Calculated properties

With r2SCAN ΔSCF on r2SCAN+rVV10 geometries, we obtain for a surface Ru atom (bonded to 3 H and 9 Ru, and to In of the adsorbate; 0.1 Å above the adsorbate-free surface's top heavy atom) beside intact adsorbed InCl3 on H/Ru(0001) (1 ML, fcc hollow) (coverage 0.99 per nm²) (remark: its lab check passed, but had no case like this) a Ru 3d5/2 core-level binding energy relative to E$_{F}$ (calibrated against one experimental peak) of 279.75 eV, a XPS chemical shift of Ru 3d5/2 from the substrate component of -0.24 eV, a Ru 3d5/2 core-level shift excluding final-state screening, relative to the same line of the substrate of -0.27 eV and a relaxation contribution to the Ru 3d5/2 chemical shift with respect to the substrate peak of 0.03 eV.
Calculations on SrZrO$_{3}$ perovskite with 2 Y on Zr sites and 1 oxygen vacancy per 8 f.u. (lowest arrangement found, stress-free, space group Pm) with HSE06 on r2SCAN+rVV10 geometries (remark: not checked against measurements) yield a calculated E$_{gap}$ of 4.26 eV.
With LAK on r2SCAN geometries, we obtain for an O atom (bonded to 3 In and 1 Zn; to 3 In without the defect; 3.24 Å from the defect) at an O vacancy (charge 0; the missing O was bonded to 1 In and 2 Ga; nearest metals Ga at 1.6 Å, Ga at 1.6 Å, In at 2.9 Å, Ga at 3.1 Å and Zn at 3.1 Å) in amorphous InGaZnO_x (In/Ga/Zn molar ratio 1/2/1) (remark: such values missed their lab check; a learned potential made the glass; the sign means little, as η is near 1) a ¹⁷O quadrupole coupling C_Q (eQV_zz/h) of -2.91 MHz.
With HSE, we obtain for Y on Hf's site next to interstitial Li in monoclinic HfO2 [P21/c] (charge -1, spin 1/2, about C1 symmetry, nucleus: Li with 5 O at 1.84 to 2.12 Å and 2 Hf at 2.44 to 2.59 Å, part of the defect, 2.44 Å from the atom with the most spin) (remark: this charge is never the stable one) a ⁷Li A-tensor eigenvalue with the smallest absolute value of -0.76 MHz, a ⁷Li principal hyperfine coupling constant of intermediate magnitude of -1.11 MHz and an A(⁷Li) principal value (largest in magnitude) of 1.18 MHz.
Calculations on the TiSi(210) slab with one Mo atom substituted at the Si site 3.4 Å below its Si/Ti-terminated surface (axes b < c < a) with BEEF-vdW on rescaled rev-vdW-DF2 geometries (remark: the same calculation in rev-vdW-DF2 missed its lab check on pure metals) yield an energy to replace one silicon atom with molybdenum using the elemental solids as reservoirs of 2.76 eV and a segregation energy relative to the equivalent site 5.0 Å below the surface (negative if this site is favored) of -0.06 eV.
Calculations on Be on In's site in bixbyite In2O3 [Ia-3] (charge +1, spin 1, on the In site with 6 O at a mean 2.19 Å, about C1 symmetry, nucleus: In with 6 O at 2.12 to 2.27 Å, 2.23 Å from the atom with the most spin) with PBEsol on HSE06 geometries (remark: a lower, rearranged state exists; the isotropic part lacks core polarization) yield an indium-115 isotropic HFC constant of -39.0 MHz and an anisotropic ¹¹⁵In hyperfine interaction constant b (A∥ = a + 2b) of -1.19 MHz.
Calculations on a single C adatom on bare RuO2(110) with r2SCAN+rVV10 (remark: this method missed its lab check on barriers; the adatom is metastable, as it's lower once it enters or rearranges the surface; it may sink or react before it hops; the slab's magnetism may be an artefact) yield a minimum activation energy for surface diffusion by hopping of 2.174 eV.
With optB88-vdW on rev-vdW-DF2 geometries, we obtain for an ordered monolayer of the amine C18H39N (R-NH2 → RNH2*, R = octadecyl) on uncoated rutile-phase SnO$_{2}$(110) (4.66 molecules per nm², 2 per cell) (remark: this kind of calculation missed its lab check; sensitive to the slab's thickness; such changes were mostly too negative; not every molecule is bonded to the surface) a vacuum level shift ΔE$_{vac}$ on coating, excluding band bending of -2.21 eV.
With r2SCAN+rVV10, we obtain for α-In$_{2}$Se$_{3}$-type In$_{2}$Se$_{2}$Te QL, atomic order Se-In-Te-In-Se (bottom first) (relaxed from a polar start, fourfold metal below and sixfold above) (remark: not checked against measurements; another form is lower than the polar one) a calculated E$_{gap}$ of 0.30 eV.
With rev-vdW-DF2, we obtain for the band of the O-H stretch of hydrogen-bonded OH bonded to Ga and In (one mode per cell) at the reacting site before the step O-H* + O-AlMe2* → (O)2AlMe* + CH4 (earlier: AlMe3 monomer binds at O-H and loses Me as CH4) on amorphous InGaZnO4 with 6.9 OH per nm² (1.2 nm² cell) (remark: one small patch, and a learned potential made the glass) an average bond length for the stretching mode of 0.992 Å.
Calculations on interstitial H near the interface of Si3N4 on the polar faces of GaN (1.0 Å into the amorphous Si3N4 from interface 1, the Ga face, (0001), of GaN against Si3N4, bonded to 1 N at charge +1, bonded to 1 Si at charge -1) with HISS (remark: one site in one model; a metastable level in HSE06; the defect moves or rebonds away from this site; the same calculation in HSE06 missed its lab check) yield a 0/-1 CTL relative to the GaN VBM of 1.72 eV.
With HSE06-D3(BJ)//r2SCAN+rVV10, we obtain for the etch step (*N)(*O)2Si(NH2) + HF(g) + NH3(g) → (*O)2SiF(NH2) + *NH + NH3(g) (HF breaking the Si-N back bond, with NH3 as the proton's relay) on amorphous Si2N2O with 1.7 NH2, 3.4 OH and 3.4 NH per nm² (at the Si that starts bonded to O at 1.63, O at 1.64, N at 1.71 and N at 1.72 Å, whose 1.72 Å bond breaks, 1.18 nm² cell) (remark: one patch of a glass that a learned potential made; one site of one small amorphous model; the surface is metastable, as it has a lower form) a calculated electronic band gap of the thin slab prior to the step, with surface states included of 5.19 eV, an energy of the highest occupied state of the initial slab, referenced to vacuum of -6.25 eV and a vacuum-referenced lowest unoccupied eigenvalue of the slab prior to the step of -1.06 eV.
Calculations on the reaction Ni(CH2CHCH)(Cp)* → Ni(Cp)* + CH2CHCH* on Ni-terminated δ-Ni2Si(100) (axes b < a < c) with harmonic transition-state theory on r2SCAN+rVV10//rev-vdW-DF2 (remark: the same calculation in rev-vdW-DF2 missed its lab check on barriers; an adsorbate's ring lies on the surface, and has nearly left its metal) yield a log10 of the forward rate constant in s⁻¹ at 200 °C of 9.2, a log10 of the forward rate constant in s⁻¹ at 300 °C of 9.9 and a log10 of the forward rate constant in s⁻¹ at 400 °C of 10.4.
Calculations on a Zn atom (bonded to 3 O and 1 H; to 3 O without the defect; 1.66 Å from the defect) at interstitial H (charge -1; as H on metal; nearest metals Zn at 1.6 Å, Zn at 1.7 Å, Zn at 2.0 Å, Zn at 2.6 Å and Zn at 3.4 Å) in amorphous In-Zn oxide (In:Zn = 1:3) with LAK on r2SCAN geometries (remark: such values missed their lab check; a learned potential made the glass; usually not the lowest form at this charge) yield a ⁶⁷Zn quadrupole coupling C_Q (eQV_zz/h) of 13.2 MHz.
With r2SCAN+rVV10, we obtain for an isolated Na atom on suspended defect-free graphene, strained 4% biaxially in tension (where it lands) (remark: the spin state depends on the k-mesh) an atomic moment of sodium by Hirshfeld analysis of 0.00 Bohr magnetons and a net spin magnetization of 0.0 Bohr magnetons.
Calculations on the band of the O-H stretch of hydrogen-bonded OH bonded to two Zr (the higher in wavenumber of 2 such; 2 modes per cell) at the reacting site after the step O-H* + SiMe3(NMe2) → O-SiMe3* + HNMe2 on hydroxylated m-ZrO$_{2}$(001) with 7.5 bridging OH/nm² (1.1 nm² cell) with r2SCAN+rVV10 (remark: such values missed their lab check in r2SCAN+rVV10; the product may have lower forms) yield a position of the band's lowest-lying mode in the harmonic approximation of 3420 1/cm and a harmonic vibrational frequency of the band's highest mode of 3451 1/cm.
With r2SCAN+rVV10, we obtain for the reaction O-H* + Si2Cl6 → O-SiCl3* + SiHCl3 (first ligand exchange; SiCl3 = trichlorosilyl) on amorphous SiO$_{2}$ with a surface OH density of 4.1 nm⁻² (1.45 nm² cell) (remark: one patch of a glass that a learned potential made) an energy of the slab's highest occupied state with respect to vacuum prior to reaction of -8.14 eV, a lowest unoccupied eigenvalue of the slab prior to the step (E$_{vac}$ = 0) of -1.94 eV, a change in the slab's outward dipole per supercell on going from the initial surface to the saddle point of -0.34 e Å and a q$_{Hirshfeld}$(reacting O) at the TS of -0.18 e.
With r2SCAN with HSE06 band edges, we obtain for Ca$_{\mathrm{Ga}}$ in ordered Ga$_{0.75}$Al$_{0.25}$P [P$\bar{4}$3m] (an ordered alloy) (remark: this method missed its lab check) an upper limit of the stable charge-state range of 0.00 e and a lowest thermodynamically stable charge state of -1 e.
Calculations on the etch step (*N)2(*NH)SiH + H2O(g) → (*N)2(*NH)Si(OH) + H2(g) (H2O replacing H) on β-Si3N4(0001) with 6.0 Si-H and 6.0 NH per nm² (1.50 nm² cell) with RPBE//r2SCAN+rVV10 (remark: r2SCAN+rVV10 missed its lab check on barriers) yield an E$_{act}$ (adsorbed reactants → TS) of 1.84 eV, a transition-state energy minus the sum of the isolated reactant energies of 1.88 eV, an activation energy of the reverse reaction starting from the adsorbed products of 2.59 eV and an overall reaction barrier, taken as the greatest climb from any state to a later one on the energy profile including desorption of 1.88 eV.
Calculations on V-doped InGaZnO$_{4}$ (R3m, 11.1% of Zn sites substituted, 1.4×10²¹ cm⁻³) (crystal with Ga and Zn in separate layers, periodic array of neutral dopants, at the undoped r2SCAN lattice, no spin-orbit coupling) with r²SCAN (remark: not checked against measurements) yield a penetration of the Fermi level into the conduction band of 1.300 eV.
Calculations on the F$_{\mathrm{O}}$-N$_{\mathrm{O}}$ complex in alpha-aluminum oxide (charge -1, spin 1/2, about C1 symmetry, nucleus: N with 4 Al at 1.83 to 1.90 Å, part of the defect, 3.24 Å from the atom with the most spin) with HSE (remark: this charge is never the stable one) yield an isotropic part of the nitrogen-14 hyperfine tensor of 12.4 MHz, a ¹⁴N anisotropic hyperfine constant b (A∥ = a + 2b) of 0.77 MHz, an e²Qq/h (¹⁴N) of -0.66 MHz, a quadrupolar asymmetry parameter η$_{Q}$ of 0.49, a Voronoi spin population of the atom of 0.023 electrons and a local s-channel spin population (PAW-sphere projection) of 0.004 electrons.
Calculations on the reaction Si-O + HBr → Si-Br + H-O of one molecule with one Si-O bond in borophosphosilicate glass (Si$_{28}$B$_{6}$P$_{4}$O$_{75}$, B:P:Si = 3:2:14) (at one 1.6 Å bond picked for a low product, with the attacked Si bonded to 4 O, and the leaving O to 1 B and 1 Si at an angle of 140° to the bond, before the molecule comes) with r2SCAN+rVV10 (remark: the glass is a bond-switching model) yield a net atomic charge on the attacked Si (Bader) of 3.28 e and a Bader charge on the leaving O atom of -1.62 e.
With r2SCAN on r2SCAN+rVV10 geometries, we obtain for a surface F atom (bonded to Si of the adsorbate; level with the adsorbate-free surface's top heavy atom) beside reacted SiH3(NiPr2) (split into C6H16FNSi (with F from the slab, with no bond to the surface) and H (on Si)) on F-terminated Si(100)-(2×1) (one F per dimer atom) (coverage 0.85 per nm²) (remark: other products may be lower) a Bader atomic charge q(F) in the electronic ground state of -0.88 e and a Bader charge on F in the core-hole state, including the charge of the hole of -0.06 e.
Calculations on interstitial H in amorphous In-Ga-Zn oxide (In:Ga:Zn = 4:1:1) (174-atom sample no. 2) with DD-PBE0 + transition-state theory with r2SCAN prefactors (remark: a learned potential made the glass; the activation energy is too high, to judge by measurements) yield a log10(D [cm²/s]) (q = +1, T = 100 °C) of -17.7, a log10(D [cm²/s]) (q = +1, T = 200 °C) of -14.4 and a log10(D [cm²/s]) (q = +1, T = 300 °C) of -12.2.
Calculations on Sc$_{\mathrm{Ge}}$ in alpha-germanium selenide [Pnma] with r2SCAN+rVV10 yield a Q$_{Bader}$(Sc), q = +1 of 1.76 e and a Q$_{Bader}$(Sc), q = -1 of 1.67 e.
Calculations on a surface O atom (bonded to 3 La, and to Si of the adsorbate; 0.6 Å above the adsorbate-free surface's top heavy atom) beside reacted SiCl4 (split into Cl3Si (on La and O) and Cl (on La)) on bare hexagonal La2O3(0001) (coverage 0.83 per nm²) with PBEsol ΔSCF on r2SCAN+rVV10 geometries (remark: its lab check passed, but had no case like this; other products may be lower; a little less sure, as it converged slowly) yield an O 1s binding energy (referenced to the vacuum level of the adsorbate-free surface, calibrated to one measured line) of 536.07 eV.
Calculations on Al(CH$_{3}$)F$_{2}$* → AlF$_{2}$* + CH$_{3}$* on Al-terminated NiAl(100) with harmonic transition-state theory on rev-vdW-DF2 (remark: this method missed its lab check on barriers) yield a log10 of the forward rate constant in s⁻¹ at 200 °C of 6.2, a log10 of the forward rate constant in s⁻¹ at 300 °C of 7.3, a log10 of the forward rate constant in s⁻¹ at 400 °C of 8.0, a common logarithm of the rate constant of the back reaction in s⁻¹ per site, at 300 °C and unit coverages of 8.0 and a log10 γ at 300 °C, γ = reaction probability per gas-surface collision of 0.0.
Calculations on a Ga atom (bonded to 4 O at 1.81 to 1.89 Å) in amorphous In-Ga-Zn oxide (In:Ga:Zn = 1:3:2) (defect-free, quenched sample 6) with HSE06 on r2SCAN geometries (remark: such values missed their lab check; a learned potential made the glass) yield a ⁷¹Ga quadrupole coupling constant (C_Q) of 11.6 MHz.
With r²SCAN, we obtain for an O atom (bonded to 2 Ga and 1 Zn; 3.18 Å from the defect) at interstitial H (charge -1; as H on metal; nearest metals Zn at 1.7 Å, Ga at 1.7 Å, Ga at 3.2 Å, Ga at 3.3 Å and Ga at 3.4 Å) in amorphous ternary oxide containing gallium and zinc in a mole ratio of 2 to 1 (remark: not checked against measurements; a learned potential made the glass; usually not the lowest form at this charge; includes a lasting rearrangement of the glass; without the cell's charged background, about 0.2 eV higher per unit of positive charge; with the core hole its sign may differ) an initial-state oxygen 1s core-electron binding energy minus its mean value in the film without defects of -0.19 eV and an O 1s binding energy shift without final-state effects, relative to the same atom in the absence of the defect of -0.08 eV.
Calculations on an O atom (bonded to 2 In and 2 Ga; 3.45 Å from the defect) at interstitial H (charge -1; as a hydroxyl; nearest metals In at 2.5 Å, In at 2.5 Å, In at 2.6 Å, In at 2.8 Å and Ga at 3.0 Å) in amorphous ternary oxide containing indium and gallium in a mole ratio of 1 to 1 with r²SCAN (remark: not checked against measurements; a learned potential made the glass; metals trap two of the electrons, and in HSE06 such forms are almost never as stable as charge +1; includes a lasting rearrangement of the glass; without the cell's charged background, about 0.2 eV higher per unit of positive charge; with the core hole its sign may differ) yield an initial-state oxygen 1s core-electron binding energy minus its mean value in the film without defects of 0.13 eV and an O 1s binding energy shift without final-state effects, relative to the same atom in the absence of the defect of 0.03 eV.
With PBEsol on r2SCAN geometries, we obtain for an Na atom inserted into amorphous HfAl$_{2}$O$_{5}$ (charge +1, mean over cells) (remark: not checked against measurements; a learned potential made the glass; a lower path may be missing) an activation barrier for moving 10 Å from the ground-state site of 2.19 eV.
Calculations on 3C-SiC (F-43m) with O on 1.56% of the Si sites (7.6×10²⁰ cm⁻³) (periodic array of neutral dopants, at the undoped r2SCAN lattice, site symmetry mm2, no spin-orbit coupling) with r²SCAN (remark: not checked against measurements) yield a change in VBM energy due to doping, with the host atom cores as reference of 0.014 eV, a Bloch spectral weight of the VB edge of 89 %, an oxygen character of the valence band edge of 3.3 %, a VBM spin splitting (minority − majority) of 0.023 eV, an energy shift of the bottom of the conduction band on doping, with the cores of the host atoms lined up of 0.093 eV and a retained spectral weight at the conduction band minimum (CBM) of 95 %.